Simulation summary

HSE06 gives Si replacing B in c-boron nitride (μ_tot(q = 0) = 1 μB, μ_tot(q = -1) = 0 μB) (remark: one charge is never the lowest (negative U); such energies were too low in their lab check) an E_opt (vertical), electron photoionization to the conduction band from charge -1 of 3.24 eV and a vertical emission energy for radiative capture of a hole by the defect in charge state -1 of 2.55 eV.